| crystal | symmetry | system | functional | remark | result |
|---|---|---|---|---|---|
| ZrTaSeTe3 | P3m1 | +1% biaxial strain in the (0001) plane, other dimensions held | rVV10 | - | density of electronic states g(E) within roughly 0.2 eV on either side of the Fermi level 0.545 states/eV per atom; energy difference ΔE with respect to the unstrained lattice 1.912 meV/atom; ⟨σ_∥⟩ (tension positive) 1.049 GPa |
| Cu1 Ge1 Mn2 | P4/mmm | - | PBEsol | - | stiffness matrix element C12 136.3 GPa; stiffness matrix element C13 133.6 GPa; stiffness matrix element C33 249.4 GPa; stiffness matrix element C44 112.9 GPa; largest atomic spin magnetic moment 2.501 μ_B; ν_H 0.288 |
| ordered Mg0.25Hg0.75S0.75Te0.25 | Pmn21 | - | r²SCAN-L | - | theoretical electronic band gap 0.53 eV |
| Ag2 Cl3 Na1 | Immm | - | GAM | - | frequency of the lowest Γ-point optical mode (negative values denote imaginary frequencies) -92.09 cm⁻¹; mean electronic dielectric constant ε_∞ 3.192; n_∞ (orientational average) 1.786 |
| Co3 Nb1 Si4 | R3 | - | GFN1-xTB (tight binding) | without LO-TO splitting | maximum zone-center phonon frequency (no LO-TO splitting) 425 cm⁻¹ |
| Ag1 N1 Ni3 | Pm-3m | -1.5% equibiaxial strain in (001) | PBEsol | - | volume per atom 10.5 Å³ per atom |
| GaAl4PSb4 | R3m | +3% biaxial strain in the (0001) plane | r2SCAN | - | a 4.392 Å; cell length c 51.55 Å; density 4.024 g/cc; mean NN distance 2.604 Å; shortest bond length from P to its first coordination sphere 2.377 Å; longest center-to-vertex distance in the P coordination polyhedron 2.610 Å |
| Mg3 Pd2 Sc3 Si1 | P-62m | - | r2SCAN | doubtful | density of electronic states g(E) within roughly 0.2 eV on either side of the Fermi level 0.596 states/eV per atom |